Simulation summary

Si, indium at a substitutional site next to tin at a substitutional site (In_Si–Sn_Si), charge 0, spin 1/2, about C3v symmetry, nucleus: Si with 3 Si at 2.34 to 2.35 Å and 1 Sn at 2.52 Å, 2.52 Å from the atom with the most spin, mean of 3 alike | r²SCAN on HSE06 geometries (remark: the isotropic part lacks core polarization) | isotropic part of the ²⁹Si hyperfine tensor -0.81 MHz | anisotropic ²⁹Si hyperfine constant b (A∥ = a + 2b) -3.50 MHz
4H-SiC, fluorine atom occupying a carbon lattice site next to nitrogen in an interstitial position (F_C–N_i), 4H polytype, charge +1, spin 1/2, on the hexagonal site of C, about Cs symmetry, nucleus: Si with 3 C at 1.85 to 1.89 Å and 1 N at 1.86 Å, 1.86 Å from the atom with the most spin, mean of 2 alike | r²SCAN on HSE06 geometries (remark: a lower, rearranged state exists; the isotropic part lacks core polarization) | isotropic part of the ²⁹Si hyperfine tensor 2.05 MHz | anisotropic ²⁹Si hyperfine constant b (A∥ = a + 2b) -0.65 MHz
α-quartz SiO2 (P3_221), hydrogen in an interstitial position next to hydrogen in an interstitial position (H_i–H_i), charge -1, spin 1/2, about C2 symmetry, nucleus: Si with 4 O at 1.58 to 1.63 Å, 2.71 Å from the atom with the most spin, mean of 2 alike | r²SCAN on HSE06 geometries (remark: this charge is never the stable one; the isotropic part lacks core polarization) | isotropic part of the ²⁹Si hyperfine tensor -2.54 MHz | anisotropic ²⁹Si hyperfine constant b (A∥ = a + 2b) -0.46 MHz